Simulation summary

crystal & symmetry & system & theory & remark & result \\
\hline
PdGa₃(100) & Cmcm & 8.5 Å thick & MS1 & doubtful: it includes the strain energy of another functional's geometry & surface energy σ 0.92 J/m2 \\
FeF2 & - & (001) film, about 10 Å thick & HSE06 & not the ground state & net magnetization 1.33 μB/atom \\
FeCr₂Se₄(110) & C2/m & 6.8 Å thick & r2SCAN & - & net magnetization 1.22 μB/atom \\
BaIr₂PdGa₄ & R3̄m & V_Pd⁰ defect, 32 atoms per supercell, pure elements as reference & r2SCAN & doubtful & energy of formation 0.79 eV \\